Calculated properties

crystal; system; method; remark; ⁶⁷Zn quadrupole coupling constant (C_Q) [MHz]; quadrupolar asymmetry parameter η_Q
non-crystalline InGaZnO₄ formed by cooling at 3 kelvin per picosecond; "Zn atom (neighbours O at 1.92, 1.99 and 2.14 Å; H at 1.66 Å; nearest metal Ga at 2.94 Å; 1.66 Å from the defect) at an O vacancy holding two H (charge 0; as two H on metals; the missing O was bonded to 3 In and 1 Zn; nearest metals Zn at 1.9 Å, In at 2.2 Å, In at 2.2 Å, In at 2.3 Å and Ga at 3.1 Å)"; HSE06 on r²SCAN geometries; "such values missed their lab check; a learned potential made the glass"; 19.3; 0.27